{"compound": "W2Ir2ZrHf", "space_group": "Imm2", "method": "MACE-MPA-0 (machine-learned potential)", "remark": "doubtful: the cell and its end members may not have kept one structure", "energy of mixing from HfZrW4 and HfZrIr4 in the F-43m structure [meV/atom]": -99.12}